{"formula": "single Li atom on freestanding monolayer 1H-WSe2 with an O_Se substitutional defect in the upper face", "case": "adatom binding site reached from the lower side", "xc": "r²SCAN+rVV10", "remark": "the spin state depends on the k-mesh", "Li magnetic moment (Hirshfeld) [μB]": 0.00, "M_tot [μB]": 1}
{"formula": "one Li atom on free-standing monolayer 1H-MoS2 with O in place of one S of the upper face", "case": "where it lands from above", "xc": "r²SCAN+rVV10", "remark": "the spin state depends on the k-mesh", "Li magnetic moment (Hirshfeld) [μB]": 0.00, "M_tot [μB]": 1}